Task: estimate the DFT-r2SCAN result for the neutral N vacancy in CaHfN2 (space group No. 166).
Answer: change of the net moment by a vacancy 0.00 μB

Q: What does r2SCAN+U give for GdCuW2O8 (space group P-1)?
A: The theoretical least direct gap is 2.25 eV.